Simulation summary

| Compound | Case | Functional | Remark | Result |
|---|---|---|---|---|
| Si3Ge (P-4m2) with As on 1.56% of the Ge sites (1.9×10²⁰ cm⁻³) | ordered alloy, periodic array of neutral dopants, at the undoped r2SCAN lattice, no spin-orbit coupling | LAK on r2SCAN geometries | not checked against measurements | electron–dopant scattering potential (rms matrix element × cell volume) for states 0.40 Å⁻¹ apart and 0.20 eV from the band edge 65 eV Å³ |
| SnO2 (P42/mnm) at a substitutional Sb doping level of 8.6×10²⁰/cm³ (3.12% of Sn positions) | neutral dopants on a regular lattice, r2SCAN cell of the dopant-free crystal, SOC off | TASK on r2SCAN geometries | not checked against measurements | electron–dopant scattering potential (rms matrix element × cell volume) for states 0.66 Å⁻¹ apart and 1.28 eV from the band edge 140 eV Å³ |
| heavily niobium-doped β-Ga2O3 (C2/m) with dopants occupying 8.33% of the gallium sites (3.2×10²¹ atoms/cm³) | uncharged dopants in a regular array, each next to 6 oxygen atoms, r2SCAN lattice as before doping, mirror-only site symmetry, SOC ignored | HSE06 on r2SCAN geometries | not checked against measurements | electron–dopant scattering potential (rms matrix element × cell volume) for states 0.87 Å⁻¹ apart and 1.74 eV from the band edge 24 eV Å³ |
| Si (Fd-3m) with Bi on 3.12% of the Si sites (1.5×10²¹ cm⁻³) | periodic array of neutral dopants, at the undoped r2SCAN lattice, no spin-orbit coupling | TASK on r2SCAN geometries | not checked against measurements | electron–dopant scattering potential (rms matrix element × cell volume) for states 1.15 Å⁻¹ apart and 0.13 eV from the band edge 71 eV Å³ |
| Te-doped Si3Ge (P-4m2, 6.25% of Ge sites substituted, 7.5×10²⁰ cm⁻³) | periodically doped ordered alloy, neutral impurities, r2SCAN cell parameters from before doping, excluding SOC | HSE06 on r2SCAN geometries | not checked against measurements | electron–dopant scattering potential (rms matrix element × cell volume) for states 0.57 Å⁻¹ apart and 0.21 eV from the band edge 63 eV Å³ |
| Ge:As (Fd-3m, [As] = 6.8×10²⁰ cm⁻³, 1.56% of Ge sites) | periodic arrangement of neutral dopant atoms, undoped bulk r2SCAN cell dimensions, without spin-orbit coupling, E_CBM evaluated at L | r2SCAN meta-GGA | not checked against measurements | electron–dopant scattering potential (rms matrix element × cell volume) for states 0.96 Å⁻¹ apart and 0.02 eV from the band edge 98 eV Å³ |
| Si3Ge (P-4m2) with As on 2.08% of the Ge sites (2.5×10²⁰ cm⁻³) | ordered alloy, periodic array of neutral dopants, at the undoped r2SCAN lattice, no spin-orbit coupling | TASK on r2SCAN geometries | not checked against measurements | electron–dopant scattering potential (rms matrix element × cell volume) for states 0.38 Å⁻¹ apart and 0.18 eV from the band edge 97 eV Å³ |
| GaAs (F-43m) with Si on 6.25% of the Ga sites (1.4×10²¹ cm⁻³) | periodic array of neutral dopants, at the undoped r2SCAN lattice, no spin-orbit coupling | LAK on r2SCAN geometries | not checked against measurements | electron–dopant scattering potential (rms matrix element × cell volume) for states 1.11 Å⁻¹ apart and 0.41 eV from the band edge 32 eV Å³ |
| Ge:C (Fd-3m, [C] = 2.0×10²⁰ cm⁻³, 0.463% of Ge sites) | periodic arrangement of neutral dopant atoms, undoped bulk r2SCAN cell dimensions, without spin-orbit coupling, E_CBM evaluated at L | TASK on r2SCAN geometries | not checked against measurements | electron–dopant scattering potential (rms matrix element × cell volume) for states 1.11 Å⁻¹ apart and 0.03 eV from the band edge 160 eV Å³ |
| heavily doped GaAs (F-43m) with 3.12% substitution of As by Se ([Se] = 6.9×10²⁰ cm⁻³) | neutral dopants on a regular lattice, r2SCAN cell of the dopant-free crystal, SOC off | r2SCAN meta-GGA | not checked against measurements | electron–dopant scattering potential (rms matrix element × cell volume) for states 0.96 Å⁻¹ apart and 0.42 eV from the band edge 63 eV Å³ |
| 4H-SiC (P63mc) with N on 2.78% of the C sites (1.3×10²¹ cm⁻³) | periodic array of neutral dopants, site beside 4 Si (hexagonal), at the undoped r2SCAN lattice, site symmetry 3m, no spin-orbit coupling | HSE06 on r2SCAN geometries | not checked against measurements; another form is close in energy, and other methods may prefer it | electron–dopant scattering potential (rms matrix element × cell volume) for states 0.79 Å⁻¹ apart and 0.40 eV from the band edge 17 eV Å³ |
| 3C-SiC (F-43m) with Sb on 1.56% of the C sites (7.6×10²⁰ cm⁻³) | periodic array of neutral dopants, at the undoped r2SCAN lattice, no spin-orbit coupling | r2SCAN meta-GGA | not checked against measurements | electron–dopant scattering potential (rms matrix element × cell volume) for states 1.44 Å⁻¹ apart and 0.00 eV from the band edge 140 eV Å³ |
| Ge (Fd-3m) with Pb on 1.56% of the Ge sites (6.8×10²⁰ cm⁻³) | periodic array of neutral dopants, at the undoped r2SCAN lattice, no spin-orbit coupling, conduction band edge taken at L | LAK on r2SCAN geometries | not checked against measurements | electron–dopant scattering potential (rms matrix element × cell volume) for states 0.96 Å⁻¹ apart and 0.02 eV from the band edge 35 eV Å³ |
| Si3Ge (P-4m2) with As on 0.694% of the Si sites (2.5×10²⁰ cm⁻³) | ordered alloy, periodic array of neutral dopants, site beside 2 Si and 2 Ge, at the undoped r2SCAN lattice, site symmetry mm2, no spin-orbit coupling | TASK on r2SCAN geometries | not checked against measurements; another form is close in energy, and other methods may prefer it | electron–dopant scattering potential (rms matrix element × cell volume) for states 0.38 Å⁻¹ apart and 0.18 eV from the band edge 56 eV Å³ |
| P42/mnm SnO2 with [Ti_Sn] = 1.1×10²¹ cm⁻³ (4.17% of Sn sites) | neutral dopants on a regular lattice, r2SCAN cell of the dopant-free crystal, SOC off | r2SCAN meta-GGA | not checked against measurements | electron–dopant scattering potential (rms matrix element × cell volume) for states 0.65 Å⁻¹ apart and 1.50 eV from the band edge 84 eV Å³ |
| Mg-doped ZnO (P63mc, 6.25% of Zn sites substituted, 2.6×10²¹ cm⁻³) | neutral dopants on a regular lattice, r2SCAN cell of the dopant-free crystal, SOC off | HSE06 on r2SCAN geometries | not checked against measurements | electron–dopant scattering potential (rms matrix element × cell volume) for states 0.60 Å⁻¹ apart and 1.05 eV from the band edge 23 eV Å³ |
| ZnO:Zr (P6₃mc) with [Zr] = 5.9×10²⁰ cm⁻³ (1.39% of Zn sites) | neutral dopants on a regular lattice, r2SCAN cell of the dopant-free crystal, SOC off | TASK on r2SCAN geometries | not checked against measurements | electron–dopant scattering potential (rms matrix element × cell volume) for states 0.40 Å⁻¹ apart and 0.54 eV from the band edge 90 eV Å³ |
| heavily doped SiGe (F-43m) with 1.56% substitution of Ge by Bi ([Bi] = 3.7×10²⁰ cm⁻³) | periodically doped ordered alloy, neutral impurities, r2SCAN cell parameters from before doping, excluding SOC | LAK on r2SCAN geometries | not checked against measurements | electron–dopant scattering potential (rms matrix element × cell volume) for states 0.57 Å⁻¹ apart and 0.04 eV from the band edge 41 eV Å³ |
| heavily aluminum-doped β-Ga2O3 (C2/m) with dopants occupying 8.33% of the gallium sites (3.2×10²¹ atoms/cm³) | uncharged dopants in a regular array, each next to 6 oxygen atoms, r2SCAN lattice as before doping, mirror-only site symmetry, SOC ignored | HSE06 on r2SCAN geometries | not checked against measurements; another form is close in energy, and other methods may prefer it | electron–dopant scattering potential (rms matrix element × cell volume) for states 0.87 Å⁻¹ apart and 1.74 eV from the band edge 22 eV Å³ |
| crystalline InGaZnO4 (R3m) containing 7.7×10²⁰ cm⁻³ of substitutional Hf on 6.25% of the Ga positions | gallium and zinc occupying different crystal layers, neutral dopant superlattice, r2SCAN cell parameters of the undoped host, SOC excluded | TASK on r2SCAN geometries | not checked against measurements | electron–dopant scattering potential (rms matrix element × cell volume) for states 0.60 Å⁻¹ apart and 1.09 eV from the band edge 34 eV Å³ |
| heavily doped SiGe (F-43m) with 0.926% substitution of Si by C ([C] = 2.2×10²⁰ cm⁻³) | periodically doped ordered alloy, neutral impurities, r2SCAN cell parameters from before doping, excluding SOC | LAK on r2SCAN geometries | not checked against measurements | electron–dopant scattering potential (rms matrix element × cell volume) for states 0.38 Å⁻¹ apart and 0.00 eV from the band edge 4 eV Å³ |
| heavily doped SiGe (F-43m) with 3.7% substitution of Si by C ([C] = 8.7×10²⁰ cm⁻³) | periodically doped ordered alloy, neutral impurities, r2SCAN cell parameters from before doping, excluding SOC | r2SCAN meta-GGA | not checked against measurements | electron–dopant scattering potential (rms matrix element × cell volume) for states 1.07 Å⁻¹ apart and 0.12 eV from the band edge 26 eV Å³ |
| P-doped SiGe (F-43m, 6.25% of Ge sites substituted, 1.5×10²¹ cm⁻³) | periodically doped ordered alloy, neutral impurities, r2SCAN cell parameters from before doping, excluding SOC | r2SCAN meta-GGA | not checked against measurements | electron–dopant scattering potential (rms matrix element × cell volume) for states 1.13 Å⁻¹ apart and 0.07 eV from the band edge 13 eV Å³ |
| heavily indium-doped β-Ga2O3 (C2/m) with dopants occupying 4.17% of the gallium sites (1.6×10²¹ atoms/cm³) | uncharged dopants in a regular array, each next to 6 oxygen atoms, r2SCAN lattice as before doping, mirror-only site symmetry, SOC ignored | LAK on r2SCAN geometries | not checked against measurements | electron–dopant scattering potential (rms matrix element × cell volume) for states 0.67 Å⁻¹ apart and 1.21 eV from the band edge 3 eV Å³ |
| heavily tin-doped β-Ga2O3 (C2/m) with dopants occupying 4.17% of the gallium sites (1.6×10²¹ atoms/cm³) | uncharged dopants in a regular array, each next to 6 oxygen atoms, r2SCAN lattice as before doping, mirror-only site symmetry, SOC ignored | r2SCAN meta-GGA | not checked against measurements | electron–dopant scattering potential (rms matrix element × cell volume) for states 0.67 Å⁻¹ apart and 1.21 eV from the band edge 73 eV Å³ |
| In2O3:F (Ia-3, [F] = 9.5×10²⁰ cm⁻³, 2.08% of O sites) | neutral dopants on a regular lattice, r2SCAN cell of the dopant-free crystal, SOC off | TASK on r2SCAN geometries | not checked against measurements | electron–dopant scattering potential (rms matrix element × cell volume) for states 0.62 Å⁻¹ apart and 1.21 eV from the band edge 26 eV Å³ |
| 4H-SiC (P63mc) with Ge on 2.78% of the Si sites (1.3×10²¹ cm⁻³) | periodic array of neutral dopants, site beside 4 C (hexagonal), at the undoped r2SCAN lattice, site symmetry 3m, no spin-orbit coupling | LAK on r2SCAN geometries | not checked against measurements; another form is close in energy, and other methods may prefer it | electron–dopant scattering potential (rms matrix element × cell volume) for states 0.79 Å⁻¹ apart and 0.40 eV from the band edge 6 eV Å³ |
| In2O3:La (Ia-3, [La] = 9.5×10²⁰ cm⁻³, 3.12% of In sites) | periodically repeated neutral dopants, site with 6 O neighbors and point symmetry 2, r2SCAN lattice constants of the pristine host, no SOC | LAK on r2SCAN geometries | not checked against measurements; another form is close in energy, and other methods may prefer it | electron–dopant scattering potential (rms matrix element × cell volume) for states 0.62 Å⁻¹ apart and 1.21 eV from the band edge 51 eV Å³ |
| Be-doped InGaZnO4 (R3m, 25% of Zn sites substituted, 3.1×10²¹ cm⁻³) | gallium and zinc occupying different crystal layers, neutral dopant superlattice, r2SCAN cell parameters of the undoped host, SOC excluded | TASK on r2SCAN geometries | not checked against measurements | electron–dopant scattering potential (rms matrix element × cell volume) for states 1.12 Å⁻¹ apart and 2.69 eV from the band edge 21 eV Å³ |
| In2O3:Sb (Ia-3, [Sb] = 9.5×10²⁰ cm⁻³, 3.12% of In sites) | periodically repeated neutral dopants, site with 6 O neighbors and point symmetry -3, r2SCAN lattice constants of the pristine host, no SOC | HSE06 on r2SCAN geometries | not checked against measurements; another form is close in energy, and other methods may prefer it; its carriers just fill a band of the ordered array, and might be free in a random alloy | electron–dopant scattering potential (rms matrix element × cell volume) for states 0.62 Å⁻¹ apart and 1.21 eV from the band edge 210 eV Å³ |
| Si:Pb (Fd-3m, [Pb] = 7.7×10²⁰ cm⁻³, 1.56% of Si sites) | neutral dopants on a regular lattice, r2SCAN cell of the dopant-free crystal, SOC off | TASK on r2SCAN geometries | not checked against measurements | electron–dopant scattering potential (rms matrix element × cell volume) for states 0.58 Å⁻¹ apart and 0.04 eV from the band edge 37 eV Å³ |
| In2O3:Sn (Ia-3, [Sn] = 4.8×10²⁰ cm⁻³, 1.56% of In sites) | periodically repeated neutral dopants, site with 6 O neighbors and point symmetry -3, r2SCAN lattice constants of the pristine host, no SOC | LAK on r2SCAN geometries | not checked against measurements; another form is close in energy, and other methods may prefer it | electron–dopant scattering potential (rms matrix element × cell volume) for states 0.54 Å⁻¹ apart and 0.99 eV from the band edge 47 eV Å³ |